Simulation summary

| crystal | space group | case | functional | remark | result | measured |
|---|---|---|---|---|---|---|
| Cd2SeTe | I-42d | - | DFT (LDA) | - | calculated smallest direct gap 0.263 eV | - |
| Ti7VSi8 | Pmmm | - | DFT (r2SCAN) | - | formation energy -0.5 eV/atom | - |
| Ti2Nb2In | - | (010) film, roughly 11 angstroms thick, using the ordered phase's crystallographic axes | hybrid DFT (HSE06) | - | calculated band gap 0.0 eV | - |
| In4Ga2As3Sb3 | Pm | point defect Ga_Sb^0 (next to 4 In), 24-atom cell, μi = μi(pure element) | OFR2 | doubtful: it includes the strain energy of another functional's geometry | formation energy 1.0 eV | - |
| Ba2SrMg | P4mm | point defect V_Ba^0 (13-fold site), 32-atom host supercell | hybrid DFT (HSE06) | - | density of states within about 0.4 eV of the Fermi level 1.140 states/eV per atom | - |
| orthorhombic NiGe | Pnma | - | rev-vdW-DF2 | doubtful: it includes the strain energy of another functional's geometry | formation energy -0.3 eV/atom | - |
| Co2CuSn4 | R-3m | (10-11)-oriented surface, film 3.5 angstroms in thickness | DFT (PBEsol) | - | work function 4.3 eV | - |
| Co4AsSb3 | Pmm2 | Bi substituting for As, 1 in 4 | DFT (LDA) | doubtful: it includes the strain energy of another functional's geometry | substitution energy 0.9 eV | - |
| Na2CN2 | C2/m | - | SevenNet-0 (machine-learned potential) | doubtful | shear modulus (Hill average) 19.95 GPa; Young's modulus (Hill average) 51.85 GPa; elastic constant C11 64.28 GPa; elastic constant C12 18.53 GPa; elastic constant C13 22.24 GPa; elastic constant C33 168.9 GPa | - |
| Mg3Ag4Al | R-3m | point defect V_Ag^0 (14-fold site), 32-atom cell, μi = μi(pure element) | DFT (r2SCAN) | - | formation energy 0.8 eV | - |
| Ba3Mn2CoO9 | R3m | point defect V_Ba^0 (site 2 of 3), 30-atom cell, μi = μi(pure element) | DFT (r2SCAN) | - | formation energy 8.8 eV | - |
| TaNbC2 | P31m | - | hybrid DFT (HSE06) | - | density of states within about 0.4 eV of the Fermi level 0.334 states/eV per atom | - |
| SrPS4 | P-1 | (010)-oriented surface, film 12.7 angstroms in thickness | hybrid DFT (HSE06) | - | ionization energy 7.1 eV | - |
| TiMn2Ga5 | I4/mmm | - | hybrid DFT (HSE06) | - | calculated band gap 0.0 eV | - |
| InTaOBr4 | C2 | sheet, 1 ML | DFT (PBEsol) | - | ionization energy 6.3 eV | - |
| MgCuAgGeO4 | I-4 | - | TASK | - | density of states within about 0.4 eV of the Fermi level 0.539 states/eV per atom | - |
| LaRuAsO | P4/nmm | - | DFT (r2SCAN) | - | formation energy -2.1 eV/atom | - |
| Y2AuZn5 | P21/m | point defect Y_Au^0, 32-atom host supercell | TM | - | density of states within about 0.4 eV of the Fermi level 0.568 states/eV per atom | - |
| ZnMoF6 | C2/m | sheet, 1 layer | HSE06+SOC | - | ionization energy 7.8 eV | - |
| CaZnOS | P63mc | - | hybrid DFT (HSE06) | - | volume 17 Å³/atom | - |
| Ti4TaC4 | I4/m | neutral H interstitial, 36-atom cell | HSE03 | - | density of states within about 0.4 eV of the Fermi level 0.303 states/eV per atom | - |
| ZrPdSb | Pnma | (001)-oriented surface, film 11.9 angstroms in thickness | mBEEF | doubtful: it includes the strain energy of another functional's geometry | surface energy 1.5 J/m2 | - |
| Rh2Al3 | P-3m1 | point defect V_Al^0 (6-fold site), 30-atom host supercell | r²SCAN+SOC | - | density of states within about 0.4 eV of the Fermi level 0.485 states/eV per atom | - |
| Hf2Nb2Ta3TiC8 | P1 | - | hybrid DFT (HSE06) | doubtful: it includes the strain energy of another functional's geometry | formation energy -0.9 eV/atom | - |
| hexagonal Ti3Sn | - | point defect Cu_Sn, 1/6 substitution | hybrid DFT (HSE06) | - | substitution energy 1.6 eV | - |
| CaMgP2Se6 | R3 | sheet, 1 ML | vdW-DF-cx | - | electron affinity 3.8 eV | - |
| BaSrSeTe | R3m | (11-20)-oriented surface, film 7.0 angstroms in thickness | hybrid DFT (HSE06) | - | calculated smallest direct gap 1.864 eV | - |
| 2H-SiC | P63mc | point defect Au_Si, doped with 2.78% gold | hybrid DFT (HSE06) | doubtful: the moment doesn't fit the electron count, so bands are partly filled on this k-mesh | calculated widest gap near the Fermi level 1.637 eV; calculated gap between filled and empty levels 0.000 eV; net spin moment of the cell 1.5 μB; largest spin moment on one atom 0.314 μB | undoped SiC (2H, P63mc): band gap = 3.2 eV |
| AuBi2Sb | R-3m | point defect V_Bi^0, 28-atom host supercell | DFT (PBEsol) | - | density of states within about 0.4 eV of the Fermi level 0.490 states/eV per atom | - |
| CaY2Al9 | R-3m | - | r²SCAN+SOC | - | density of states within about 0.4 eV of the Fermi level 0.424 states/eV per atom | - |
| Ge2SbSe3 | P21/m | - | DFT (r2SCAN) | doubtful: it includes the strain energy of another functional's geometry | formation energy -0.1 eV/atom | - |
| NbW3C4 | Fmm2 | - | BEEF-vdW | doubtful: it includes the strain energy of another functional's geometry | formation energy -0.2 eV/atom | - |